Task: estimate the r2SCAN meta-GGA result for 6H-BaTcO3 (21-30).
Answer: E_surf 1.34 J m-2

Q: What does r2SCAN meta-GGA give for BeAlF5 (001) (P4/n, tetragonal)?
A: The E_surf is 0.60 J m-2.

Task: estimate the r2SCAN meta-GGA result for Zr3Co39Ga38 (001) (P4/m, tetragonal).
Answer: E_surf 1.79 J m-2

Task: estimate the r2SCAN meta-GGA result for Ni12Cu2Al13Ge2 (0001) (P-3m1, trigonal) (spin-unpolarized).
Answer: E_surf 0.19 J m-2

Q: What does r2SCAN meta-GGA give for Ir3Cu3Ga8 (111) (Pm-3m, cubic) (remark: perhaps lowered by a distortion)?
A: The E_surf is 0.87 J m-2.

Q: What does r2SCAN meta-GGA give for BaCuSF (101) (P4/nmm, tetragonal)?
A: The E_surf is 0.47 J m-2.

Task: estimate the r2SCAN meta-GGA result for the (111) surface of Tl2WO6 (Aea2).
Answer: E_surf 0.50 J m-2

Q: What does r2SCAN meta-GGA give for Lu27In7ZrN35 (10-14) (R3, rhombohedral)?
A: The E_surf is 1.73 J m-2.

Task: estimate the r2SCAN+rVV10 result for the (130) surface of RbCoSe2 (C2/c).
Answer: E_surf 0.28 J m-2

Task: estimate the r2SCAN+U result for HfVO3 (01-12) (R-3, rhombohedral).
Answer: E_surf 1.51 J m-2

Task: estimate the r2SCAN meta-GGA result for AgSnF5 (100) (C2/c, monoclinic).
Answer: E_surf 0.22 J m-2

Q: What does r2SCAN+rVV10 give for Nb4W9Se26 (0001) (P-62c, hexagonal)?
A: The E_surf is 0.17 J m-2.

Q: What does r2SCAN meta-GGA give for TiPd3 (10-13) (P63/mmc, hexagonal)?
A: The E_surf is 1.86 J m-2.

Task: estimate the r2SCAN+rVV10 result for BaCu2Te2 (201) (Pnma, orthorhombic).
Answer: E_surf 0.59 J m-2

Q: What does r2SCAN meta-GGA give for Be3GePN5 (301) (C2, monoclinic)?
A: The E_surf is 2.57 J m-2.

Task: estimate the r2SCAN meta-GGA result for Os5ZnAl7 (001) (I4mm, tetragonal).
Answer: E_surf 1.54 J m-2